Computed values

| formula | case | functional | remark | result |
|---|---|---|---|---|
| a-HfO2 with OH coverage of 6.7 nm⁻² | S atom (bonded to H and C, and to Hf of the surface) of intact adsorbed HexSH, coverage = 0.84/nm2 | r2SCAN+rVV10 | one small patch, and a learned potential made the glass | d_S-H 1.35 Å; d_S-C 1.84 Å; d(S–Hf_surf) 2.95 Å; perpendicular height above the outermost heavy atom of the adsorbate-free substrate -1.1 Å |
| bare non-crystalline InGaZnO4 | S atom (bonded to H and C, and to Ga of the surface) of intact adsorbed EtSH, coverage = 0.86/nm2 | r2SCAN+rVV10 | one small patch, and a learned potential made the glass; at best metastable, as a reacted form is lower | d_S-H 1.35 Å; d_S-C 1.84 Å; d(S–Ga_surf) 2.56 Å; perpendicular height above the outermost heavy atom of the adsorbate-free substrate -0.3 Å |